DFT-LDA run on orthorhombic Ag2PO4 in Fddd, No. 70, (0 0 1) surface, 8.9 Å slab finished: work function = 7.09 eV
DFT-LDA run on cubic AuIn2 in Fm-3m, No. 225, (3 1 1) surface, 5.9 Å slab finished: work function = 4.37 eV
HSE run on tetragonal V7Co in I4/mmm, No. 139, (1 0 0) surface, 10.3 Å slab finished: work function = 4.82 eV
r2SCAN+D3(BJ)-ATM run on rhombohedral SrMgPd4Sn2 in R-3m, No. 166, (11-20) surface, 4.5 Å slab finished: work function = 3.75 eV
r2SCAN+rVV10 run on rhombohedral YNi4GaAl2 in R-3m, No. 166, (10-10) surface, 4.6 Å slab finished: work function = 4.06 eV
SOGGA run on tetragonal Ti5Ni3 in P4/mmm, No. 123, (1 1 0) surface, 10.5 Å slab finished: work function = 3.87 eV
optB88-vdW run on hexagonal Sc2TiZn6 in P6/mmm, No. 191, (10-10) surface, 19.2 Å slab (remark: doubtful) finished: work function = 3.52 eV
rVV10 run on hexagonal VCoSi in P6_3mc, No. 186, (11-20) surface, 7.7 Å slab finished: work function = 4.94 eV
HSE run on tetragonal Ti4Ru5Sn in P4/mmm, No. 123, (1 1 0) surface, 8.7 Å slab finished: work function = 4.50 eV
HISS run on NiS2, (100) thin film, t ≈ 9 Å, outermost S atoms replaced with O finished: work function = 5.92 eV
r²SCAN run on orthorhombic Mo2Si3C5 in Imm2, No. 44, (0 1 0) surface, 7.6 Å slab finished: work function = 5.12 eV
HSE run on V8Pt in I4/mmm, (101) surface, 8.6 Å film finished: work function = 3.77 eV
GGA-PBEsol run on Ba2Au5Ga, (100) thin film, thickness: approx. 10 Å, indexing: ordered cell, substitution: Cu for outermost Au finished: work function = 3.55 eV
r2SCAN+D3(BJ)-ATM run on orthorhombic TaTe5 in Cmcm, No. 63, freestanding sheet, 2-layer-thick film (remark: doubtful) finished: work function = 4.15 eV
r²SCAN run on tetragonal Rh4Ni3Ge in I4/mmm, No. 139, (1 0 0) surface, 3.8 Å slab finished: work function = 4.79 eV
optB88-vdW run on Mg6Pt5Ag, (001) film, about 14 Å thick ({101} on the underlying tetragonal axes), with In for the outermost Mg finished: work function = 4.63 eV